At the r²SCAN level, MoRu$_3$ (P$\bar{6}$m2, hexagonal) shows an EFG V$_{zz}$ (Mo) of -1.83 ×10²¹ V/m², a η$_Q$(Mo) of 0.00, an absolute value of the nuclear quadrupole coupling constant of molybdenum of 0.972 MHz and a highest NQR transition frequency for Mo of 0.292 MHz.

According to r2SCAN+rVV10, C$_{12}$H$_{12}$FeN$_{10}$O$_2$ (P2$_1$/c, monoclinic) has an EFG V$_{zz}$ (Fe) of 8.16 ×10²¹ V/m², a η$_Q$(Fe) of 0.38, an EFG V$_{zz}$ (O) of -11.9 ×10²¹ V/m², a η$_Q$(O) of 0.59, an absolute value of the nuclear quadrupole coupling constant of oxygen of 7.38 MHz and a highest NQR transition frequency for O of 2.09 MHz.

At the r²SCAN level, Ta$_2$MnCoIr$_2$Zn$_2$ (P$\bar{4}$m2, tetragonal) shows an EFG V$_{zz}$ (Ta) of -3.51 ×10²¹ V/m², a η$_Q$(Ta) of 0.67, an absolute value of the nuclear quadrupole coupling constant of tantalum of 269 MHz, a highest NQR transition frequency for Ta of 54.9 MHz, an EFG V$_{zz}$ (Mn) of 0.75 ×10²¹ V/m² and a η$_Q$(Mn) of 0.00.

According to r²SCAN, NiRh$_4$CuIn$_2$ (P4/mmm, tetragonal) has an EFG V$_{zz}$ (Cu) of 0.28 ×10²¹ V/m², a η$_Q$(Cu) of 0.00, an absolute value of the nuclear quadrupole coupling constant of copper of 1.48 MHz and a highest NQR transition frequency for Cu of 0.740 MHz.

According to r²SCAN, lanthanum pyrosilicate (La$_2$Si$_2$O$_7$) (P2$_1$/c, monoclinic) has an EFG V$_{zz}$ (La) of 19.9 ×10²¹ V/m², a η$_Q$(La) of 0.39, an absolute value of the nuclear quadrupole coupling constant of lanthanum of 99.1 MHz, a highest NQR transition frequency for La of 20.9 MHz, an EFG V$_{zz}$ (Si) of 2.22 ×10²¹ V/m² and a η$_Q$(Si) of 0.49.

At the r²SCAN level, Ba$_2$Mg$_4$Ge$_3$Bi (P$\bar{4}$m2, tetragonal) shows an EFG V$_{zz}$ (Ba) of 3.77 ×10²¹ V/m², a η$_Q$(Ba) of 0.42, an absolute value of the nuclear quadrupole coupling constant of barium of 21.5 MHz, a highest NQR transition frequency for Ba of 11.1 MHz, an EFG V$_{zz}$ (Bi) of -57.9 ×10²¹ V/m² and a η$_Q$(Bi) of 0.00.

At the r2SCAN+rVV10 level, C$_{12}$H$_{12}$Ag$_2$N$_8$Zn (P$\bar{4}$2$_1$c, tetragonal) shows an EFG V$_{zz}$ (Ag) of -26.6 ×10²¹ V/m², a η$_Q$(Ag) of 0.16, an EFG V$_{zz}$ (Zn) of 1.01 ×10²¹ V/m², a η$_Q$(Zn) of 0.00, an absolute value of the nuclear quadrupole coupling constant of zinc of 2.97 MHz and a highest NQR transition frequency for Zn of 0.890 MHz.

At the r²SCAN level, Hf$_4$C$_2$SbTe (P$\bar{6}$m2, hexagonal) shows an EFG V$_{zz}$ (Te) of 15.2 ×10²¹ V/m² and a η$_Q$(Te) of 0.00.

At the r2SCAN+rVV10 level, Cs6AlS4 (P63mc) shows an EFG V$_{zz}$ (Al) of 0.25 ×10²¹ V/m², a η$_Q$(Al) of 0.00, an absolute value of the nuclear quadrupole coupling constant of aluminum of 0.872 MHz and a highest NQR transition frequency for Al of 0.262 MHz.

According to r²SCAN, Tl$_3$NbO$_4$ (Imm2, orthorhombic) has an EFG V$_{zz}$ (Nb) of 4.15 ×10²¹ V/m², a η$_Q$(Nb) of 0.96, an absolute value of the nuclear quadrupole coupling constant of niobium of 32.1 MHz and a highest NQR transition frequency for Nb of 4.93 MHz.

According to r²SCAN, SrCa3F8 (Pm-3m) has an EFG V$_{zz}$ (Sr) of 0.00 ×10²¹ V/m², an EFG V$_{zz}$ (Ca) of -0.83 ×10²¹ V/m², a η$_Q$(Ca) of 0.00, an absolute value of the nuclear quadrupole coupling constant of calcium of 0.820 MHz, a highest NQR transition frequency for Ca of 0.176 MHz and an EFG V$_{zz}$ (F) of -1.17 ×10²¹ V/m².

At the r²SCAN level, Bi$_6$VO$_{12}$ (R$\bar{3}$, rhombohedral) shows an EFG V$_{zz}$ (Bi) of -21.3 ×10²¹ V/m², a η$_Q$(Bi) of 0.67, an absolute value of the nuclear quadrupole coupling constant of bismuth of 217 MHz, a highest NQR transition frequency for Bi of 34.9 MHz, an EFG V$_{zz}$ (V) of 0.34 ×10²¹ V/m² and a η$_Q$(V) of 0.00.